Calculated properties

La8AuZn2 (C2/m) by PBEsol+D3(BJ) (remark: doubtful: it includes the strain energy of another functional's geometry) -> E_f -0.1 eV atom⁻¹
Pd2AgCu3, (101) film, about 8 Å thick ({310} on the underlying cubic axes), with Li for the outermost Cu by DFT-LDA -> electronic DOS in a window of about ±0.2 eV centered on the Fermi energy 0.331 states/eV per atom
Cs2KCrBr6 (Fm-3m), (110) surface, 15.7 Å slab by r2SCAN meta-GGA -> maximum spin magnetic moment on a single atom 2.952 μB
HfZr3S8 (P2/m), sheet, 2L by DFT-LDA -> hole effective mass (harmonic mean over directions) 0.249 m_0
LaAuS2 (C2/m) by PBE0 -> theoretical widest band gap in the vicinity of the Fermi level 3.223 eV, theoretical electronic gap between occupied and empty levels 3.223 eV
RuIr2NiAl4 (P4mm), (110) surface, 4.2 Å slab by r2SCAN meta-GGA -> electronic DOS in a window of about ±0.2 eV centered on the Fermi energy 0.701 states/eV per atom
Hf5Co4Zn (P4/mmm) by HSE06 hybrid DFT (remark: doubtful: it includes the strain energy of another functional's geometry) -> E_f -0.4 eV atom⁻¹
In4P2AsSb (P-4m2), substitutional Si on the Sb site, site fraction 1/4 by HSE06 hybrid DFT (remark: doubtful) -> total spin moment per cell 1 μB, maximum spin magnetic moment on a single atom 0.156 μB
Al8Si (I4/mmm) by r2SCAN meta-GGA (remark: doubtful) -> electronic DOS in a window of about ±0.2 eV centered on the Fermi energy 0.386 states/eV per atom
CaAl2Te4 (I422), substitutional Sb on the Te site, site fraction 1/16 by HSE06 hybrid DFT (remark: doubtful) -> theoretical widest band gap in the vicinity of the Fermi level 0.857 eV
Sc2InN3 (P4/nmm) by DFT (PBEsol) -> volume 12 Å^3/atom
LaAuGa2Al4 (P4/mmm) by HSE06 hybrid DFT -> electronic DOS in a window of about ±0.4 eV centered on the Fermi energy 0.205 states/eV per atom
Zr3NiCu2Al3 (P-62m), (10-10) surface, 16.9 Å slab by DFT (PBEsol) -> electronic DOS in a window of about ±0.2 eV centered on the Fermi energy 0.688 states/eV per atom
La4CSe3 (P2/c) by r2SCAN+D3(BJ) (remark: doubtful: it includes the strain energy of another functional's geometry) -> E_f -1.8 eV atom⁻¹
TaPd2 (Immm), (010) surface, 5.8 Å slab by r2SCAN+SOC (remark: doubtful: it includes the strain energy of another functional's geometry) -> surface energy γ 2.7 J/m^2
Sc2Ta3C4 (C2/m) by r2SCAN meta-GGA -> lattice constant a 10.53 Å, cell length b 3.164 Å, unit-cell parameter c 7.884 Å
TiTaGe (P31m), neutral Ge vacancy (9-fold site), 27-atom cell, from the pure elements by DFT (PBEsol) -> defect formation energy 3.1 eV
Ni2AgSn4 (R-3m), (10-11) surface, 10.9 Å slab by DFT (PBEsol) -> work function 4.3 eV
Ga5Al3Sb8 (Cm) by r2SCAN meta-GGA -> lattice constant a 15.07 Å, cell length b 8.703 Å, unit-cell parameter c 7.526 Å
AuZn2Ga, (110) film, thickness of about 7 Å, with substitution of the outermost Au by Ag by rMS-RPBEl -> work function 4.3 eV
Li2ZnSi (F-43m) by HSE06 hybrid DFT -> theoretical band gap E_g 0.6 eV
Zr4AuSnC2 (P-6m2), substitutional Pd on the Au site, site fraction 1/4 by r2SCAN+SOC (remark: doubtful: it includes the strain energy of another functional's geometry) -> ΔE_sub 0.2 eV
La2AsSe (I41/amd) by MS1 (remark: doubtful: it includes the strain energy of another functional's geometry) -> E_f -1.9 eV atom⁻¹
CePtIn (P-62m), neutral In on the Pt site (next to 6 Ce and 3 In), periodic cell with 27 atoms by DFT (PBEsol) (remark: doubtful: the average over energy may be far from the value at the Fermi level itself, and can even change the other way) -> electronic DOS in a window of about ±0.4 eV centered on the Fermi energy 3.497 states/eV per atom, spin polarisation of the electronic states near the Fermi level 18.79 %
Ti2MnSe3S3 (Cm) by r2SCAN+rVV10 -> electronic DOS in a window of about ±0.4 eV centered on the Fermi energy 0.259 states/eV per atom, spin polarisation of the electronic states near the Fermi level 28.87 %, maximum spin magnetic moment on a single atom 3.178 μB, enthalpy of mixing ΔH_mix from the C2/m end members Ti2MnSe6 and Ti2MnS6 -8.961 meV/atom
La2Au4Ag3 (Fmmm) by MACE-MPA-0 (machine-learned potential) (remark: without LO-TO splitting) -> highest optical phonon frequency at Γ 197 1/cm
CdAl2S3Se (P1), neutral missing Cd atom, periodic cell with 35 atoms by DD-RSH-CAM -> theoretical widest band gap in the vicinity of the Fermi level 3.215 eV, theoretical electronic gap between occupied and empty levels 3.215 eV
Mo3N2 (R-3m), substitutional P on the N site, site fraction 1/14 by DFT (PBEsol) -> ΔE_sub 1.8 eV
La3ScO6 (Amm2), (010) surface, 14.0 Å slab by r2SCAN+D3(BJ) (remark: doubtful: the cell's symmetry or starting geometry may have kept it from a lower structure) -> E_vac − E_VBM 4.7 eV
In4GaAlSb6 (P3m1) by BLYP (remark: doubtful: it includes the strain energy of another functional's geometry) -> E_f -0.2 eV atom⁻¹
PtAl4Ga (P4/mmm) by HSE06 hybrid DFT -> volume 18 Å^3/atom
Sc5ZrIn4 (P4/mmm) by DFT (PBEsol) -> electronic DOS in a window of about ±0.4 eV centered on the Fermi energy 0.866 states/eV per atom